DFT results

When InAlVF₆ in P312 is calculated with r²SCAN+U shifted to the HSE06 gap, the refractive index in the long-wavelength limit is 1.57, the electronic part of the relative permittivity (εel) is 2.46, the index of refraction n for 589 nm light is 1.60, the long-wavelength birefringence is 0.017, the birefringence Δn at 589 nm is 0.022 and the Abbe coefficient is 28.

When C₁₄H₃₂N₂O₈P₂ in P1̄ is calculated with r²SCAN+rVV10 shifted to the HSE06 gap, the refractive index in the long-wavelength limit is 1.62, the electronic part of the relative permittivity (εel) is 2.63, the index of refraction n for 589 nm light is 1.64, the long-wavelength birefringence is 0.098, the birefringence Δn at 589 nm is 0.106 and the Abbe coefficient is 46.

We ran r²SCAN+U shifted to the HSE06 gap on Cr3Ti4(PO4)6 in P-1 and found that its refractive index in the long-wavelength limit is 1.79, its electronic part of the relative permittivity (εel) is 3.19, its index of refraction n for 589 nm light is 1.82, its long-wavelength birefringence is 0.050, its birefringence Δn at 589 nm is 0.058 and its photon energy at which the direct absorption coefficient reaches 1 μm⁻¹ is 3.21 eV.

When SrRu(BO₃)₂ in R3̄ is calculated with r²SCAN shifted to the HSE06 gap, the refractive index in the long-wavelength limit is 1.99, the electronic part of the relative permittivity (εel) is 3.96, the index of refraction n for 589 nm light is 2.17, the long-wavelength birefringence is 0.228, the birefringence Δn at 589 nm is 0.392 and the photon energy at which the direct absorption coefficient reaches 1 μm⁻¹ is 2.17 eV.

When MgHg2Te3 in Cc is calculated with r²SCAN+rVV10 shifted to the HSE06 gap, the refractive index in the long-wavelength limit is 2.96, the electronic part of the relative permittivity (εel) is 8.74, the index of refraction n for 589 nm light is 3.43, the long-wavelength birefringence is 0.017, the birefringence Δn at 589 nm is 0.112 and the photon energy at which the direct absorption coefficient reaches 1 μm⁻¹ is 1.09 eV.

We ran r²SCAN+rVV10 shifted to the HSE06 gap on C15H14N2OS in P-1 and found that its refractive index in the long-wavelength limit is 1.82, its electronic part of the relative permittivity (εel) is 3.31, its index of refraction n for 589 nm light is 1.88, its long-wavelength birefringence is 0.198, its birefringence Δn at 589 nm is 0.236 and its Abbe coefficient is 17.

When BaPd₂Se₄ in P2₁/m is calculated with r²SCAN+rVV10 shifted to the HSE06 gap, the refractive index in the long-wavelength limit is 3.27, the electronic part of the relative permittivity (εel) is 10.7, the index of refraction n for 589 nm light is 4.39, the long-wavelength birefringence is 0.226, the birefringence Δn at 589 nm is 0.337 and the photon energy at which the direct absorption coefficient reaches 1 μm⁻¹ is 1.44 eV.

When BaInSb in Cm is calculated with r²SCAN+rVV10 shifted to the HSE06 gap, the refractive index in the long-wavelength limit is 4.45, the electronic part of the relative permittivity (εel) is 19.8, the index of refraction n for 589 nm light is 4.00, the long-wavelength birefringence is 1.173, the birefringence Δn at 589 nm is 0.859 and the photon energy at which the direct absorption coefficient reaches 1 μm⁻¹ is 0.94 eV.

We ran r²SCAN shifted to the HSE06 gap on CaBiO₂F in P2₁/m and found that its refractive index in the long-wavelength limit is 1.96, its electronic part of the relative permittivity (εel) is 3.84, its index of refraction n for 589 nm light is 2.03, its long-wavelength birefringence is 0.102, its birefringence Δn at 589 nm is 0.120 and its Abbe coefficient is 19.

When MgCoSnF₆ in P312 is calculated with r²SCAN+U shifted to the HSE06 gap, the refractive index in the long-wavelength limit is 1.61, the electronic part of the relative permittivity (εel) is 2.61, the index of refraction n for 589 nm light is 1.64, the long-wavelength birefringence is 0.004, the birefringence Δn at 589 nm is 0.005 and the Abbe coefficient is 34.

We ran r²SCAN+U shifted to the HSE06 gap on SrNiF₄ in Cmc2₁ and found that its refractive index in the long-wavelength limit is 1.51, its electronic part of the relative permittivity (εel) is 2.28, its index of refraction n for 589 nm light is 1.52, its long-wavelength birefringence is 0.026, its birefringence Δn at 589 nm is 0.028 and its Abbe coefficient is 79.

When Rb₂Be₃Se₄ in Ibam is calculated with r²SCAN shifted to the HSE06 gap, the refractive index in the long-wavelength limit is 2.14, the electronic part of the relative permittivity (εel) is 4.56, the index of refraction n for 589 nm light is 2.21, the long-wavelength birefringence is 0.054, the birefringence Δn at 589 nm is 0.061 and the Abbe coefficient is 23.